1. orthorhombic NdNiO<sub>3</sub>: r²SCAN+U E<sub>f</sub> -2.44 eV per atom
2. triclinic HfZr<sub>3</sub>TiTcSe<sub>12</sub> (P1, No. 1): r²SCAN+rVV10 E<sub>f</sub> -1.30 eV per atom